First-principles data

An ultrathin sheet of BiSbSe<sub>3</sub> was studied in HSE06 (remark: doubtful), where its electron affinity χ equals 4.77 eV.

Within PBE, CLi (No. 71) (ε_[001] = -1.5%, uniaxial) is found to have a strain energy of 0.980 meV atom⁻¹ and a uniaxial normal stress (compression negative) of -1.241 GPa.